Computed values

| formula | symmetry | system | theory | remark | result | measured |
|---|---|---|---|---|---|---|
| MnFe<sub>3</sub> | Cmmm | - | DFT-PBEsol | - | formation energy 0.04 eV per atom | - |
| (11-20) CuPt-ordered Ga<sub>0.5</sub>Al<sub>0.5</sub>As surface | - | 6.1 Å slab | PBE+D3(BJ) | - | electron affinity 4.83 eV | - |
| ordered Rb<sub>0.5</sub>K<sub>0.5</sub>Ba<sub>3</sub> | P-6m2 | - | DFT-PBEsol | - | volume 62.9 Å³ per atom | - |
| (001) rutile-type CaBr<sub>2</sub> surface | - | 6.6 Å slab | DFT-r2SCAN | - | electron affinity 1.71 eV | - |
| ZnHgIn4S8 | F-43m | - | DFT-PBE | - | longitudinal speed of sound in a polycrystal 4.374 km/s; transverse speed of sound in a polycrystal 2.165 km/s; elastic Debye temperature 253.9 K | - |
| (11-20) CdHg<sub>2</sub>S<sub>3</sub> surface | P3m1 | 8.5 Å slab | DFT (LDA) | - | ionization potential 5.99 eV | - |
| rutile TiO2 | P42/mnm | (001) surface, 4.4 Å film | DFT-PBEsol | - | electron affinity 3.97 eV | TiO2 (rutile, P42/mnm): electron affinity = 4 eV |
| TaSnS<sub>4</sub> | P2/m | nanosheet, 1-layer slab | DFT-PBEsol | doubtful: it includes the strain energy of another functional's geometry | formation energy -0.71 eV per atom | - |